Simulation summary

formula; space group; system; functional; remark; result
the reactant complex of the gas-phase reaction Al(CH3)3 + Si(OH)3(Si(OH)3) → Al(Si(OH)3)(CH3)2 + Si(OH)3(CH3); -; "singlet; second reactant: a molecular model of an oxygen vacancy, which is an Si-Si bond; surface modeled: silica"; ωB97X-D3(BJ); -; "entropy at 298 K and 1 bar relative to the separated reactants -181.1 J/(mol K); Al-O distance (additional bond between the two reactants) 1.99 Å; Al-O Mayer bond order (additional bond between the two reactants) 0.45; total Hirshfeld charge on the first reactant's atoms -0.23 e"
monoclinic HfO2(001) on amorphous SiO2; -; "Hf atom (bonded to 1 H at 2.00 Å and 7 O at 2.06 to 2.31 Å; bonded to the added H; 4.1 Å into the monoclinic HfO2 from the interface) at interstitial H (charge -1; 4.5 Å into the monoclinic HfO2 from the interface) in a stack"; PBEsol ΔSCF on HSE06 geometries; "atoms' shifts narrowly missed their lab check; one small model of the interface; the frozen core made Hf's shifts 21% too large in test molecules"; "core-level Hf 4f binding-energy shift (relative to the same atom without the defect) -0.47 eV; initial-state part of the Hf 4f shift (relative to the same atom without the defect) -0.34 eV; final-state (screening) part of the Hf 4f shift (relative to the same atom without the defect) -0.13 eV"
acac* + H2O* → Hacac* + OH* on Pt(111); -; Hacac: acetylacetone (enol), acac: acetylacetonate; RPBE//rev-vdW-DF2; not checked against measurements; reaction energy (each species adsorbed separately) 0.51 eV
Si; -; As_Si–Zn_Si, charge +1, spin 1, about C3v symmetry, nucleus: Si with 4 Si at 2.33 to 2.36 Å, 3.86 Å from the atom with the most spin, mean of 3 alike; DD-PBE0 on HSE06 geometries; "the ground state is unsure; probably depends on the cell's size; the isotropic part lacks core polarization"; "isotropic ²⁹Si hyperfine coupling a 2.15 MHz; axial ²⁹Si hyperfine coupling b (A∥ = a + 2b) -0.80 MHz"
sublimation 1/2 Cu2(C8H17N2O)2(s) → CuC8H17N2O(g) (C8H17N2O has SMILES COC(=NC(C)C)[N-]C(C)C); -; molecular crystal, SG P-1, 4 f.u./primitive cell; r²SCAN-D4//rev-vdW-DF2; the same calculation in rev-vdW-DF2 missed its lab check on differences between like compounds; "static sublimation energy (no vibrations) 313.3 kJ/mol; sublimation enthalpy at 298 K (estimated as the static energy minus 2RT) 308.4 kJ/mol"
CuAl2; I4/mcm; F migration by the interstitial mechanism, in the slowest direction, within the (001) plane; r²SCAN+rVV10 + harmonic transition-state theory on rescaled r²SCAN geometries and vibrations; not checked against measurements; "log10 of the diffusivity in m²/s (100 °C) -25.1; log10 of the diffusivity in m²/s (400 °C) -16.6; log10 of the diffusivity in m²/s (800 °C) -12.7; activation energy of diffusion (Arrhenius slope at 400 °C) 1.41 eV; log10 of the diffusion prefactor D0 in m²/s (400 °C) -6.1"
dried a-SiO2 slab with a free OH coverage of 1.4 nm⁻² and strained Si exposed at the surface; -; "surface O atom (bonded to Si, and to Si of the adsorbate; 0.3 Å below the adsorbate-free surface's top heavy atom) beside reacted Si(OEt)4 (split into C6H15O3Si (on O) and C2H5O (on Si)), surface concentration Γ = 0.69 nm⁻²"; PBEsol ΔSCF on r²SCAN+rVV10 geometries; "its lab check passed, but had no case like this; one small patch, and a learned potential made the glass; the surface is metastable, as it has a lower form; other products may be lower"; "core-level O 1s binding energy (from the vacuum level of the adsorbate-free surface, calibrated to one measured line) 538.00 eV; core-level O 1s binding-energy shift (relative to the substrate's own line) -0.18 eV"
bare Ge(100), with buckled dimers (p(2×2)); -; Cl atom (bonded to Ge of the surface) of reacted SiHCl3 (split into Cl2HSi (on Ge) and Cl (on Ge)), coverage 0.78 per nm²; PBEsol ΔSCF on r²SCAN+rVV10 geometries; "its lab check passed, but had no case like this; other products may be lower"; core-level Cl 2p3/2 binding energy (from the vacuum level of the adsorbate-free surface, calibrated to one measured line) 203.11 eV
aqueous cleavage of the B-O bond of B(OH)2-OSi(OH)3 (a cluster model of borosilicate glass) by HF2⁻ with NH4⁺; -; 3 extra explicit H2O, [preassociated etchant] = 1 M, associative mechanism; r²SCAN-D4/SMD//B3LYP-D4; this method missed its lab check; "Gibbs energy of the reactant complex relative to the separated reactants (25 °C) 3.1 kJ/mol; Gibbs energy of the first transition state relative to the separated reactants (B-F forms, 25 °C) 26.1 kJ/mol; Gibbs energy of the first intermediate relative to the separated reactants (adduct, 25 °C) 3.5 kJ/mol; Gibbs energy of the second transition state relative to the separated reactants (2 H transfers, 25 °C) 13.0 kJ/mol; Gibbs energy of the second intermediate relative to the separated reactants (adduct, 25 °C) 15.0 kJ/mol; Gibbs energy of the third transition state relative to the separated reactants (B-O breaks, 25 °C) 31.0 kJ/mol"
a single Cu adatom on Ir(111) under 1.5% of biaxial compression; -; -; transition-state theory on PBEsol with r²SCAN+rVV10's prefactor; not checked against measurements; "rate per path of hopping in the easiest direction (25 °C) 5.2e+09 s⁻¹; rate per path of hopping in the easiest direction (100 °C) 1.8e+10 s⁻¹; rate per path of hopping in the easiest direction (250 °C) 7e+10 s⁻¹"
tetragonal rutile SnO2; -; Co_Sn, Δμi = 0 for all elements, relative to the elemental phases; rev-vdW-DF2 with HSE06 band edges; not checked against measurements; "formation energy with Fermi level in mid gap 3.09 eV; most stable charge with Fermi level in mid gap 0.00 e"
Ru(0001) (clean surface); -; "tetrakis(dimethylamido)titanium adsorbed on a full inhibitor layer of aniline (bound by aniline → C6H6N* + ½ H2; 1.9 per nm²), less one molecule per cell,, 1.57 nm² supercell, gas pressure 10 Pa"; transition-state theory on rev-vdW-DF2//r²SCAN+rVV10; "not checked against measurements; with estimated vibrations"; log10 of the equilibrium fractional coverage by the intact molecule, ignoring reactions (250 °C) 0.0
glassy GeS2; -; reaction Ge-S + H2O → Ge-OH + H-S of one molecule with one Ge-S bond, attack at the Ge of one GeS4 unit, 2.22 Å bond taken as typical, leaving S shared by 2 Ge with a bridging angle of 100°; r²SCAN+rVV10; "this method missed its lab check on reaction energies; a learned potential made the glass"; "free energy of reaction (each gas at 1 bar, 25 °C) 0.98 eV; free energy of reaction (each gas at 1 bar, 400 °C) 1.60 eV; free energy of reaction (each gas at 1 bar, 900 °C) 2.37 eV"
aqueous complex formation ([Zn(H2O)6]^2+ + NO3^- = [Zn(NO3)(H2O)5]^+ + H2O); -; ligand, in any protonation state: nitrate; ωB97M-V/C-PCM//B3LYP-D4 with no outer waters; the same calculation in ωB97M-V/SMD missed its lab check; log10 of the binding constant at 25 °C 2.0
NiSi2; #225; B randomly substituted for Si, 12.1 defects per 100 lattice sites, i.e. 18% of the Si sublattice; PBEsol; -; density of states at the Fermi level 0.22 states/(eV atom)
Al[N(CH3)2]3 adsorbate on IrAl(110) with mixed Al/Ir termination; -; -; detailed balance with unit sticking on RPBE//rev-vdW-DF2; the same calculation in rev-vdW-DF2 missed its lab check on binding energies; "log10 of the desorption rate constant in s⁻¹ (200 °C) 8.3; log10 of the desorption rate constant in s⁻¹ (300 °C) 10.2; log10 of the desorption rate constant in s⁻¹ (400 °C) 11.5"